## Ba2Al4Ge3Si [P-4m2]
r2SCAN results
EFG Vzz (Ba): 0.19 ×10²¹ V/m²
electric field gradient asymmetry η at the barium nucleus: 0.62
modulus of the barium nuclear quadrupole coupling e²Qq/h: 1.09 MHz
highest zero-field quadrupole resonance frequency of the Ba nuclei: 0.577 MHz
EFG Vzz (Si): -3.42 ×10²¹ V/m²
electric field gradient asymmetry η at the silicon nucleus: 0.00

## PbBiIO6 [P312]
r2SCAN results
basal-plane hole effective mass: 5.1 m_0
hole effective mass along c: 2.5 m_0

## PaIrSn [F-43m]
r2SCAN results
average atomic basin volume of protactinium from Bader analysis: 21.9 Å3
average atomic basin volume of iridium from Bader analysis: 26.0 Å3
average atomic basin volume of tin from Bader analysis: 23.7 Å3

## Ba2ZrW2N6 [No. 166]
r2SCAN results
hydrostatic bulk modulus: 71.4 GPa